| crystal | space group | system | method | IP [eV] |
|---|---|---|---|---|
| Mg2ZnO3(100) slab | Cmc2_1, no. 36 | d_slab = 14.7 Å | r2SCAN | 5.62 |
| Ag2GeSiS4(010) slab | Pmn2_1, no. 31 | d_slab = 12.8 Å | LDA | 5.69 |